First-principles data

Calculations on AlBN2 (No. 26) with HSE06 yield a calculated minimum vertical band gap of 5.993 eV.
Calculations on the (010) surface of MgCd3O4 (Cm) (8.9 Å film) with PBE yield a calculated minimum vertical band gap of 0.985 eV.